{"formula": "Ca2RuPtO6", "sg": "C2/m, no. 12", "xc": "PBEsol", "DOS within ~0.2 eV of EF [states/eV per atom]": 0.385, "spin polarization P close to the Fermi level [%]": 3.11, "largest atomic spin magnetic moment [μ_B]": 0.815}